Simulation summary

formula; space group; method; calculated minimum direct band gap [eV]
BiPS4; Cmcm; PBE0@PBE; 2.962